Formula & Case & Functional & Remark & Removal energy at the easiest site found, with any ligands taken from the surface [eV] \\
\hline
Si(111) terminated with 1 ML H (one per top Si atom) and loaded with 3.5 HF/nm² & removal of one surface atom as SiF3(g), 1.15 nm² surface cell & RPBE//r²SCAN+rVV10 & not checked against measurements; a rebuilt layer, which a real surface needn't reach; an upper bound & 2.74 \\
HBr/InP(110) (4.1 molecules nm⁻² adsorbed on the clean surface) & removal of one surface atom as PBr3(g), 1.47 nm² surface cell & HSE06//r²SCAN+rVV10 & not checked against measurements; an upper bound & 5.43 \\
bare diamond(100), with symmetric dimers (2×1) & removal of one surface atom as C(g), 1.01 nm² cell & r²SCAN+rVV10 & not checked against measurements; an upper bound; its electronic state is in doubt; r2SCAN+rVV10's magnetism here may be an artefact & 9.87 \\
initially bare Si0.5Ge0.5(100), with buckled dimers (p(2×2)), after adsorbing 3.3 F per nm² & removal of one surface atom as GeF4(g), 1.23 nm² surface cell & r²SCAN+rVV10 & not checked against measurements; an upper bound; one random arrangement of the alloy & 7.97 \\
bare Ru(101̄0) following oxygen adsorption, 13.1 × 10¹⁴ cm⁻² O added & removal of one surface atom as RuO4(g), 0.92 nm² surface cell & RPBE//r²SCAN+rVV10 & not checked against measurements; an upper bound; r2SCAN+rVV10's magnetism here may be an artefact & 3.49 \\
initially bare Cu(111), after adsorbing 6.1 Cl per nm² & removal of one surface atom as Cu(g), 0.66 nm² cell & rev-vdW-DF2//r²SCAN+rVV10 & not checked against measurements; an upper bound & 3.96 \\
initially bare Al(100), after adsorbing 6.3 Cl per nm² & removal of one surface atom as AlCl(g), 1.27 nm² cell & rev-vdW-DF2//r²SCAN+rVV10 & not checked against measurements; a rebuilt layer, which a real surface needn't reach; an upper bound & 1.98 \\
4H-SiC(0001), with one OH on each top Si atom & removal of one surface atom as Si(g), 0.98 nm² cell & r²SCAN+rVV10 & not checked against measurements; an upper bound; on the hexagonally stacked one of this polytype's two terraces & 11.77 \\
initially bare Ni(100), after adsorbing 8.3 H per nm² & removal of one surface atom as Ni(g), 0.96 nm² cell & r²SCAN+rVV10 & not checked against measurements; an upper bound & 5.44 \\
HBr/MgO(100) (8.5 molecules nm⁻² adsorbed on the clean surface) & removal of one surface atom as MgBr2(g), 1.41 nm² surface cell & r²SCAN+rVV10 & not checked against measurements; a rebuilt layer, which a real surface needn't reach; an upper bound & 3.57 \\
AlN(101̄0), bare before modification, with each of 6.5 N per nm² replaced by 3 F & removal of one surface atom as AlF3(g), 0.93 nm² surface cell & HSE06//r²SCAN+rVV10 & not checked against measurements; a rebuilt layer, which a real surface needn't reach; an upper bound & 2.61 \\
TiN(111), with a full layer of O in the places of the next N, after adsorbing 9.7 F per nm² & removal of one surface atom as TiF(g), 0.93 nm² cell & RPBE//r²SCAN+rVV10 & not checked against measurements; a rebuilt layer, which a real surface needn't reach; an upper bound & 6.80 \\
surface obtained from bare a-HfO₂ by exchanging 2.5 O per nm² for 2 Br apiece & removal of one surface atom as HfBr4(g), 1.20 nm² surface cell & rev-vdW-DF2//r²SCAN+rVV10 & not checked against measurements; a rebuilt layer, which a real surface needn't reach; an upper bound; one patch of a glass that a learned potential made & 5.43 \\
InGaZnO₄ (amorphous, OH-terminated, rearranged) with Cl substituted for OH at an areal density of 5.2 nm⁻² & removal of one surface atom as GaCl3(g), 1.16 nm² surface cell & RPBE//r²SCAN+rVV10 & not checked against measurements; a rebuilt layer, which a real surface needn't reach; an upper bound; one patch of a glass that a learned potential made & 3.12 \\
β-Si3N4(0001) with 6.0 NH2 and 6.0 NH per nm², after adsorbing 2.7 HCl per nm² & removal of one surface atom as NH3(g), 1.50 nm² cell & r²SCAN+rVV10 & not checked against measurements; an upper bound & 1.13 \\
initially clean bixbyite In₂O₃(111) after adsorption of 10.1 HF/nm² & removal of one surface atom as InF3(g), 1.78 nm² surface cell & RPBE//r²SCAN+rVV10 & not checked against measurements; a rebuilt layer, which a real surface needn't reach; an upper bound & 1.19 \\
HCl/hydroxylated β-Ga₂O₃(010) (HCl coverage 0.7 nm⁻², initial terminal OH 5.8 nm⁻², initial bridging OH 5.8 nm⁻²) & removal of one surface atom as H2O(g), 1.37 nm² surface cell & r²SCAN+rVV10 & not checked against measurements; an upper bound & 1.03 \\
HBr-covered Ge(100), 3.1 molecules/nm² adsorbed on the clean p(2×2) buckled-dimer reconstruction & removal of one surface atom as GeBr2(g), 1.28 nm² surface cell & RPBE//r²SCAN+rVV10 & not checked against measurements; an upper bound & 2.48 \\
RuAl(110) slab, initially bare, with H surface coverage of 1.0 atoms per square nanometre & removal of one surface atom as Ru(g), 1.00 nm² surface cell & rev-vdW-DF2//r²SCAN+rVV10 & not checked against measurements; an upper bound; r2SCAN+rVV10's magnetism here may be an artefact & 7.62 \\
α-quartz SiO₂(0001), geminal silanol coverage 9.7 nm⁻², after F replacement of 6.3 nm⁻² OH & removal of one surface atom as SiF4(g), 1.44 nm² surface cell & rev-vdW-DF2//r²SCAN+rVV10 & not checked against measurements; an upper bound & 3.01 \\
initially unpassivated cubic TaN(100) with chlorine adsorbed to an areal density of 10.4 atoms/nm² & removal of one surface atom as TaCl(g), 0.77 nm² surface cell & r²SCAN+rVV10 & not checked against measurements; a rebuilt layer, which a real surface needn't reach; an upper bound; r2SCAN+rVV10's magnetism here may be an artefact; the slab may be too thin; the starting surface has a lower form & 7.45 \\
fluorinated monoclinic ZrO₂(001) carrying 7.5 μ-F per nm², after 0.9 HF per nm² have adsorbed & removal of one surface atom as ZrF4(g), 1.07 nm² surface cell & HSE06//r²SCAN+rVV10 & not checked against measurements; an upper bound & 3.96 \\
bare W(110) following oxygen adsorption, 7.1 × 10¹⁴ cm⁻² O added & removal of one surface atom as WO2(g), 0.85 nm² surface cell & r²SCAN+rVV10 & not checked against measurements; an upper bound & 11.04 \\
initially bare wurtzite ZnO(10-10), after adsorbing 4.5 HF per nm² & removal of one surface atom as H2O(g), 1.34 nm² cell & RPBE//r²SCAN+rVV10 & not checked against measurements; a rebuilt layer, which a real surface needn't reach; an upper bound & 1.03 \\